Simulation summary

| Compound | Symmetry | Case | Theory | Remark | Result |
|---|---|---|---|---|---|
| HfZrO4 | P-1 | W_i defect, ordered alloy | DD-RSH-CAM | a lower state may be missing; spin-orbit coupling matters here, and is left out; less sure for a partly filled d or f shell; this method missed its lab check | (+2/+1) double donor level above the valence band 4.52 eV; (+2/+1) double donor level below the conduction band 1.99 eV; (+1/0) donor level above the valence band 5.07 eV; (+1/0) donor level below the conduction band 1.44 eV |
| gaseous PH2(SMe) | - | name: (methanethiolato)phosphine | B2GP-PLYP-D3(BJ)//ωB97X-D3(BJ) | not checked against measurements | IP_vert 9.18 eV; adiabatic ionisation energy 8.49 eV |
| C54 TiSi2(001) / about 5 Å of melt-quenched TiN / C54 TiSi2(001) junction | - | the lowest in energy of 3 small samples, listed from the bottom up, close-packed rows parallel, with a the shortest axis and c the longest | DFT (r2SCAN) | a learned potential made the glass; the film has reacted with the leads | average Bader charge per Ti atom in the interlayer 1.61 e; average Bader charge per N atom in the interlayer -1.73 e |
| gas-phase reaction HfI(NMe2)3 → Hf(NMe2)3 + I | - | - | r2SCAN-D4//PBE0-D3(BJ) | not checked against measurements | bond dissociation enthalpy at 298 K 396.9 kJ mol⁻¹ |
| a 6-atom Ru cluster on hydroxylated α-Al2O3(0001), with 15.3 bridging OH per nm² | - | lowest form found, unreacted with the surface | r2SCAN+rVV10 | this method missed its lab check; rests on an intact structure that is metastable against reacting with the surface; the program warned about an electronic state | energy required to detach a single atom from the cluster onto the bare surface as an isolated adatom 4.29 eV |
| gaseous SiF2(OtBu) | - | name: (tert-butoxo)difluorosilicon | ωB97M-V//ωB97X-D3(BJ) | - | Si 3s AO contribution to the ionized MO (vertical ionization) 34 %; Si 3p AO contribution to the ionized MO (vertical ionization) 28 %; O 2p AO contribution to the ionized MO (vertical ionization) 14 %; F 2p AO contribution to the ionized MO (vertical ionization) 13 %; share of the vertical-ionization hole orbital not accounted for by the isolated atoms' occupied shells 7 %; √⟨r²⟩ of the orbital emptied upon vertical ionization 1.6 Å |
| non-crystalline InGaZnO4 with an adsorbate-free surface | - | reaction GaMe3 → GaMe2* + Me* (dissociative adsorption), simulation cell of area 1.16 nm² | r2SCAN+rVV10 | one patch of a glass that a learned potential made | pre-reaction HOMO level of the slab relative to E_vac -7.24 eV; lowest unoccupied energy level of the starting slab with respect to vacuum -5.32 eV; change in the cell's outward dipole (with the products adsorbed, from the surface before the step) 0.27 e Å |
| SiH4/β-Si3N4(0001) with 6.0 OH and 6.0 NH per nm² | - | coverage 0.67 × 10¹⁴ cm⁻², molecular state | ωB97M-V//r2SCAN+rVV10 | not checked against measurements; the surface is metastable, as it has a lower form | Ead (negative values indicate attraction to the surface) -0.32 eV |
| amorphous In-Ga oxide (In:Ga = 1:1) | - | O atom (bonded to 2 In and 1 Ga; 3.80 Å from the defect) at an O vacancy (charge +2; the missing O was bonded to 3 In and 1 Ga; nearest metals In at 2.2 Å, Ga at 2.3 Å, In at 2.5 Å, In at 2.6 Å and Ga at 3.8 Å) | DFT (r2SCAN) | such values missed their lab check; a learned potential made the glass; the sign means little, as η is near 1 | ¹⁷O C_Q 6.06 MHz; EFG tensor asymmetry 0.92 |
| electron-impact ion-pair formation from gas-phase GeF3Cl giving GeF3⁺ and Cl⁻ | - | - | CCSD(T)//ωB97X-D3(BJ) | not checked against measurements | 0 K thermochemical limit for the reaction 10.58 eV |
| Ru(0001) with 1.0 F per nm² on its terrace | - | etch step *RuO3 + *F → RuO3F(g) (the Ru is an adatom, and takes F from the terrace), 1.01 nm² cell | r2SCAN+rVV10 | not checked against measurements; a structure isn't fully relaxed; other bonds change too | surface reaction energy before product desorption 0.27 eV |
| (113) twin boundary of MnP-structured NiSi | - | - | DFT (r2SCAN) | not checked against measurements | ideal work of separation 2.81 J/m² |
| gaseous C3F6 | - | name: hexafluoropropene | binary-encounter-Bethe (BEB) theory on Hartree-Fock orbitals with an ωB97M-V threshold | not checked against measurements | electron collisional ionisation rate coefficient in a Maxwellian plasma with kT_e = 2 eV 5e-17 m³/s; electron collisional ionisation rate coefficient in a Maxwellian plasma with kT_e = 3 eV 4.9e-16 m³/s; electron collisional ionisation rate coefficient in a Maxwellian plasma with kT_e = 5 eV 4.3e-15 m³/s; electron collisional ionisation rate coefficient in a Maxwellian plasma with kT_e = 10 eV 3.4e-14 m³/s |
| CH3C(CH2)(CH3)N/Mo(321) adsorption system | - | - | rev-vdW-DF2 | this method missed its lab check | energy of formation from CH4(g), NH3(g) and H2(g) 0.89 eV |
| hafnon (HfSiO4) | - | Al_Si defect, μi = μi(pure element) for every species | rev-vdW-DF2 with HSE06 band edges | not checked against measurements | midgap formation energy 0.32 eV; most stable charge state with the Fermi level at midgap -1 e |
| hydrogenated amorphous silicon carbonitride (SiCN:H) with 39% H (modelled as Si36N22C28H54) | - | reaction Si-C + H2 → Si-H + H-C of one molecule with one Si-C bond, at one 1.89 Å bond picked for a low product, with the attacked Si bonded to 1 H, 1 N and 2 C, and the leaving C to 1 H and 3 Si at angles of 90°, 110° and 146° to the bond | rev-vdW-DF2 on r2SCAN+rVV10 geometries | the same calculation in r2SCAN+rVV10 missed its lab check on reaction energies; the glass is a bond-switching model | ΔE_rxn (vs. free molecule + empty glass, negative = favourable) -1.02 eV |
| Mg at the Σ5 (001) twist grain boundary in fcc Cu | - | A = 0.64 nm² per solute | DFT-PBEsol | only its sign in r2SCAN was checked against measurements | effect of solute on work of separation, per solute atom, Rice-Wang (positive = cohesion-enhancing, negative = embrittling), ground-state solute site on either fracture surface -0.36 eV |
| hydroxylated (101) surface of α-cristobalite SiO2, 4.9 OH nm⁻², all single silanols | - | reaction O-HfI3* + NH3 → O-HfI2(NH2)* + HI (co-reactant's ligand exchange; following O-H* + HfI4 → O-HfI3* + HI; the grafted Hf is bonded to one O and one OH of the surface), surface supercell of 1.63 nm² | transition-state theory on rev-vdW-DF2//r2SCAN+rVV10 | r2SCAN+rVV10 missed its lab check on barriers; a lower path may exist; the products lie above the transition state | log10 r (r in s⁻¹ per free site), from the gas phase at 1 Torr and 200 °C -2.4; log10 r (r in s⁻¹ per free site), from the gas phase at 1 Torr and 300 °C -1.7; log10 r (r in s⁻¹ per free site), from the gas phase at 1 Torr and 400 °C -1.1; log10 of the surface reaction rate constant in s⁻¹, starting from the adsorbed state, at 100 °C -6.1; log10 of the surface reaction rate constant in s⁻¹, starting from the adsorbed state, at 200 °C -2.1; log10 of the surface reaction rate constant in s⁻¹, starting from the adsorbed state, at 300 °C 0.4 |
| Ge-doped GaAs (F-43m, 6.25% of Ga sites substituted, 1.4×10²¹ cm⁻³) | - | neutral dopants arranged periodically, fixed undoped r2SCAN cell, without spin-orbit interaction | DFT (r2SCAN) | the same calculation in HSE06 missed its lab check | calculated band-gap change ΔEg for jellium electron doping of the pure host to the same carrier concentration -0.008 eV |
| wurtzite GaN | - | V_N–H_i complex, charge +2, C3v symmetry, local vibrational mode: the 2nd highest of 2 | DFT (r2SCAN) | the H fills the vacancy; may lie within the host's longitudinal optical band | harmonic vibrational frequency 767 1/cm; harmonic vibrational frequency (72-site supercell, single k-point) 765 1/cm |
| clean AlN(0001)-(2×2) with Al adatoms | - | reaction GeH4(g) → GeH3* + H* (dissociative adsorption; GeH3 goes to the Al rest atom and H to the Al adatom) at an adatom and the nearest rest atom (bare Al and bare Al), surface supercell of 1.00 nm² | HSE06-D3(BJ)//r2SCAN+rVV10 | r2SCAN+rVV10 missed its lab check on barriers; one fragment hasn't reached its own site | barrier height referenced to the adsorbed state 0.22 eV; apparent activation energy (TS relative to the separated reactants) -0.50 eV; energetic span of the reaction path (largest rise from any state to a later one) 0.22 eV |
| the gas-phase dissociative ionization e⁻ + GeH3(NEtMe) → GeH3⁺ + NEtMe + 2 e⁻ | - | - | CCSD(T)//ωB97X-D3(BJ) | not checked against measurements | 0 K thermochemical limit for the reaction 11.03 eV |
| wurtzite ZnO | P63mc | Ir on Zn's site | DD-RSH-CAM | spin-orbit coupling matters here, and is left out; less sure for a partly filled d or f shell; the host's gap may be too wide | (+3/+2) triple donor level above the valence band 1.54 eV; (+3/+2) triple donor level below the conduction band 2.40 eV; (+2/+1) double donor level above the valence band 2.54 eV; (+2/+1) double donor level below the conduction band 1.40 eV; (+1/0) donor level above the valence band 2.93 eV; (+1/0) donor level below the conduction band 1.02 eV |
| substrate-free ZrO2 film with a thickness of 6 cation layers, cut parallel to the (011) plane of the polar Pca21 crystal | - | P along c, 1 F⁻ adsorbed on the P+ surface and 1 F substituting for O on the P− surface per 38 Å² | r2SCAN+rVV10 | not checked against measurements | mean bond length of F bound to 1 cation (at the polarization's positive face) 1.91 Å; mean Bader charge of F bound to 1 cation (at the polarization's positive face) -0.70 e; ⟨dM–O⟩ for μ_2-O at the positive polar surface 1.99 Å; average Bader charge of 2-fold coordinated O on the positive polar surface -1.25 e; ⟨dM–O⟩ for μ_3-O at the positive polar surface 2.11 Å; average Bader charge of 3-fold coordinated O on the positive polar surface -1.30 e |